Calculated properties

crystal & system & functional & remark & forward activation barrier from the adsorbed reactant [eV] \\
\hline
*PtHF5 → *PtF5 + *H over Pt(111) & - & r2SCAN+rVV10//rev-vdW-DF2 & the same calculation in rev-vdW-DF2 missed its lab check; the path may rise further; only an estimate, as no saddle converged; further bonds break past the saddle & 0.98 \\
the reaction MoO2F2* → MoO2F* + F* on Mo(110) precovered with 14.3 Al per nm² & 1.12 nm² cell & r2SCAN+rVV10//rev-vdW-DF2 & the same calculation in rev-vdW-DF2 missed its lab check on clean surfaces' barriers; an adsorbed state may be short-lived; it may split as it lands & 0.04 \\
reaction Ru(Me-amd)2(CO)2* → Ru(CH3NC(CH3)NCH2)(Me-amd)(CO)2* + H* on Al-terminated RuAl(100) precovered with 1.9 Me-amd per nm² & 1.61 nm² cell, Me-amd: N,N'-dimethylacetamidinate & r2SCAN+rVV10//rev-vdW-DF2 & the same calculation in rev-vdW-DF2 missed its lab check on clean surfaces' barriers & 1.38 \\
reaction Ir(EtCp)(chd)* → Ir(cyclo[C(CHCH3)CHCHCHCH])(chd)* + H* on Ir(111) precovered with 5.6 NH per nm² & 1.61 nm² cell, chd: 1,3-cyclohexadiene & r2SCAN+rVV10//rev-vdW-DF2 & the same calculation in rev-vdW-DF2 missed its lab check on clean surfaces' barriers; the layer rearranges into a lower form than its reference; the barrier may be too high, as the path starts above the reactants' lowest state; counts from the reactant's rearranged layer; the top may be too high, as its layer is in a higher form than the reactant's; the search may have missed a lower arrangement of the layer & 1.31 \\